Calculated properties

crystal & symmetry & case & functional & E$_{surf}$ [J/m2] \\
\hline
Zr5Al3C & P63/mcm & (10-12) surface & DFT (r2SCAN) & 1.9 \\